Computed values

Within HSE06 hybrid DFT, vanadium replacing zinc in ordered ZnTe0.5Se0.5 in P3m1 (on the 1b lattice site, (x, y, z) = (1/3, 2/3, 0.47)) is found to have a transition level above valence band (+1/0) of 0.52 eV and a transition level below conduction band (+1/0) of 0.98 eV. S(N) in Li8N2Se in I41md was studied in r2SCAN with HSE06 band edges, where its transition level above valence band (+1/0) equals 2.99 eV and its transition level below conduction band (+1/0) equals 0.01 eV.